We ran r2SCAN+rVV10 on monoclinic C16H12Cl2OS (P21) and found that its first-neighbor distance r(C–H) is 1.08 Å, its first-neighbor distance r(C–O) is 1.23 Å, its smallest carbon–carbon separation d_min is 1.35 Å, its first-neighbor distance r(C–Cl) is 1.74 Å and its first-neighbor distance r(C–S) is 1.74 Å.
When hexagonal Ba4Rh2AgZn intermetallic (P-6m2) is calculated with r2SCAN+rVV10, the wavelength of the dip in R(λ) is 400 nm and the minimum reflectance of the dip is 45 %.
When Pd6CuAs (I4/mmm) is calculated with r²SCAN, the shear modulus is 42.5 GPa, the Young's modulus (Y) is 118 GPa, the Poisson's ratio ν is 0.39, the crystallographic density Dx is 11.1 g/cm^3, the bulk modulus −V(∂P/∂V) is 173 GPa and the elastic anisotropy (universal index) is 2.6.
When monoclinic CdH3SI3 (Pm) is calculated with r2SCAN shifted to the HSE06 gap+SOC, the lowest photon energy with direct absorption coefficient α_dir ≥ 1 μm⁻¹ is 2.96 eV, the calculated absorption onset relative to the band gap is 0.13 eV, the lowest photon energy with direct absorption coefficient α_dir ≥ 10 μm⁻¹ is 4.21 eV, the direct contribution to the absorption coefficient at 589 nm is 0.00 per μm and the photovoltaic efficiency limit of a 0.5 μm film from direct optical transitions is 5.1 %.
We ran r²SCAN on tetragonal NaIrIn5 intermetallic (P4/mmm) and found that its reflectance at 450 nm is 64 %, its reflectance at 550 nm is 66 %, its reflectance at 633 nm is 66 % and its reflectance at 650 nm is 66 %.
We ran r²SCAN on hexagonal TmRh3B2 (thulium rhodium boride) (P6/mmm) and found that its imaginary part of the dielectric constant due to interband transitions at 3 eV is 13 and its imaginary part of the dielectric constant due to interband transitions at 5 eV is 8.2.
When orthorhombic NbNi5Pt2 intermetallic (Pbam) is calculated with r²SCAN, the atomic volume is 12.6 Å³/atom.
When tetragonal TbRh2Ge2 (terbium rhodium germanide) (I4/mmm) is calculated with r²SCAN, the EFG tensor eigenvalue Vzz for Rh is -1.91 ×10²¹ V/m², the electric field gradient asymmetry η at the rhodium nucleus is 0.00, the EFG tensor eigenvalue Vzz for Ge is 3.91 ×10²¹ V/m², the electric field gradient asymmetry η at the germanium nucleus is 0.00, the size of the Ge NMR quadrupolar coupling CQ is 18.5 MHz and the highest Ge NQR frequency is 3.09 MHz.